Computed values

[PET-OMAD, anharmonic (SCPH), static frequency at 300 K (on a structure that the potential relaxed and DFT didn't)] cesium tin triiodide (Pm3̄m, #221), temperature: 300: static frequency of the lowest-lying zone-centre optic mode at 300 K by SCPH with a machine-learning interatomic potential = 23 cm⁻¹
[a sum over the Fermi surface (r2SCAN on LDA's structure, without spin-orbit coupling)] Zr₄PSBr₄ (Pm, #6): mean plasma frequency = 3.78 eV, largest plasma energy ħω_p along any direction = 4.65 eV, r.m.s. velocity on the Fermi surface = 6.72 10⁵ m/s, resistivity–MFP product = 24.4 10⁻¹⁶ Ω m², ρ × λ (best axis) = 15.9 10⁻¹⁶ Ω m², spin polarization of the current (negative for minority spin) = 0.0 %
[r2SCAN meta-GGA] GdHf₃H₈ (Pm3̄m, #221): highest zone-centre vibrational wavenumber excluding the longitudinal-optical (LO) shift = 1319 cm⁻¹, frequency of the lowest-lying optical mode = 111 cm⁻¹, in-phase vibration frequency of H and its periodic replicas = 1172 cm⁻¹
[DFT (PBEsol)] PdCuH (P4/mmm, #123): volume = 9.6 Å³ per atom